First-principles data

[ωB97X-D3(BJ)] the gas-phase abstraction Ir(Me-amd)(CO)2 + H → Ir(CH3NC(CH3)NCH2)(CO)2 + H2, Me-amd: N,N'-dimethylacetamidinate: activation entropy at 298 K and 1 bar (from separated reactants, doublet path) = -96.0 J/(mol K), zero-point contribution to the activation enthalpy (from separated reactants, doublet path) = -5.6 kJ/mol
[ωB97X-D3(BJ)] the gas-phase protolysis Rh(CH2CHCH2)3 + CH3SH → Rh(CH2CHCH2)2(CH3S) + CH3CHCH2: activation entropy at 298 K and 1 bar (from separated reactants, singlet path) = -183.0 J/(mol K), zero-point contribution to the activation enthalpy (from separated reactants, singlet path) = -1.6 kJ/mol
[ωB97X-D3(BJ)] protolytic elimination of HCl from TaCl4F + HF to form TaCl3F2 in the gas phase: activation entropy at 298 K and 1 bar (from separated reactants, singlet path) = -138.7 J/(mol K), zero-point contribution to the activation enthalpy (from separated reactants, singlet path) = -3.2 kJ/mol
[ωB97X-D3(BJ)] protolytic elimination of H2 from SiH3N(CH3)2 + PH3 to form CH3N(CH3)SiH2PH2 in the gas phase: activation entropy at 298 K and 1 bar (from separated reactants, singlet path) = -166.4 J/(mol K), zero-point contribution to the activation enthalpy (from separated reactants, singlet path) = 5.0 kJ/mol
[ωB97X-D3(BJ)] bimolecular gas-phase insertion step SiHCl + SiH2I2 → SiH2ClSiHI2: activation entropy at 298 K and 1 bar (from separated reactants, singlet path) = -164.3 J/(mol K), zero-point contribution to the activation enthalpy (from separated reactants, singlet path) = 1.8 kJ/mol
[ωB97X-D3(BJ)] gas-phase protolytic ligand exchange between TaBr5 and (CH3)3CNH2 forming Ta((CH3)3CNH)Br4 and HBr: activation entropy at 298 K and 1 bar (from separated reactants, singlet path) = -180.6 J/(mol K), zero-point contribution to the activation enthalpy (from separated reactants, singlet path) = -10.5 kJ/mol
[ωB97X-D3(BJ)] protolytic elimination of CH4 from SiCl(CH3)2(NH2) + NH3 to form SiCl(CH3)(NH2)2 in the gas phase: activation entropy at 298 K and 1 bar (from separated reactants, singlet path) = -157.1 J/(mol K), zero-point contribution to the activation enthalpy (from separated reactants, singlet path) = -0.5 kJ/mol
[ωB97X-D3(BJ)] the gas-phase ligand exchange SiHCl(CH3)2 + BH3 → SiH2ClCH3 + BH2CH3: activation entropy at 298 K and 1 bar (from separated reactants, singlet path) = -161.5 J/(mol K), zero-point contribution to the activation enthalpy (from separated reactants, singlet path) = 19.7 kJ/mol
[ωB97X-D3(BJ)] gas-phase protolytic ligand exchange between RhCl3 and CH3C(O)OH forming Rh(CH3C(O)O)Cl2 and HCl (remark: a ground state's spin is unsure): activation entropy at 298 K and 1 bar (from separated reactants, singlet path) = -180.8 J/(mol K), zero-point contribution to the activation enthalpy (from separated reactants, singlet path) = -9.2 kJ/mol
[ωB97X-D3(BJ)] gas-phase protolysis Mo((CH3)3CN)2(N(CH3)2)2 + CH3CH(CH3)OH → Mo(CH3CH(CH3)O)((CH3)3CN)2(N(CH3)2) + HN(CH3)2: activation entropy at 298 K and 1 bar (from separated reactants, singlet path) = -228.8 J/(mol K), zero-point contribution to the activation enthalpy (from separated reactants, singlet path) = 0.8 kJ/mol
[ωB97X-D3(BJ)] protolytic elimination of HF from RuF5 + CH3OH to form Ru(CH3O)F4 in the gas phase: activation entropy at 298 K and 1 bar (from separated reactants, quartet path) = -166.6 J/(mol K), zero-point contribution to the activation enthalpy (from separated reactants, quartet path) = -1.7 kJ/mol
[ωB97X-D3(BJ)] gas-phase oxidative addition Ru(CH3)Cp(CO) + CH3CH2I → Ru(C2H5)(CH3)CpI(CO): activation entropy at 298 K and 1 bar (from separated reactants, singlet path) = -197.7 J/(mol K), zero-point contribution to the activation enthalpy (from separated reactants, singlet path) = 6.0 kJ/mol
[ωB97X-D3(BJ)] the gas-phase protolysis Zr(N(CH3)2)4 + N2H4 → Zr(N(CH3)2)3(NH2NH) + HN(CH3)2: activation entropy at 298 K and 1 bar (from separated reactants, singlet path) = -200.9 J/(mol K), zero-point contribution to the activation enthalpy (from separated reactants, singlet path) = -0.4 kJ/mol
[ωB97X-D3(BJ)] the gas-phase reaction HfCp2Cl2 + cyclo[OSiH2OSiH2OSiH2] → Hf(OSiH2OSiH2OSiH2(cyclo[CHCHCHCHCH]))CpCl2, second reactant: a molecular model of a siloxane ring of three Si; surface modeled: silica (remark: another of the model's groups binds in the highest saddle, which may lie too low): activation entropy at 298 K and 1 bar (from separated reactants, singlet path) = -208.7 J/(mol K), zero-point contribution to the activation enthalpy (from separated reactants, singlet path) = 4.6 kJ/mol